Computed values

1. CaMo2Si2C (P4/mmm): r²SCAN optical dielectric constant (real part, 633 nm) -0.83, imaginary dielectric function ε2(633 nm) 27